We ran PBEsol + defect scattering theory on cubic IrAl (No. 221) (remark: not checked against measurements; may not be converged with the cell's size; spin-orbit coupling would change it; defects are too plentiful for the dilute model) and found that its residual resistivity per at.% of excess Ir (dilute limit, with Al vacancy as the compensating defect) is 12.9 μΩ cm and its residual resistivity per at.% of excess Al (dilute limit, with Ir vacancy as the compensating defect) is 12.1 μΩ cm.